Calculated properties

ZnCu3O4 (space group Pm-3m) by vdW-DF-C09 (remark: doubtful: the cell and its end members may not have kept one structure) → excess enthalpy over a mechanical mixture of Fm3̄m ZnO and Fm3̄m CuO -0.886 meV/atom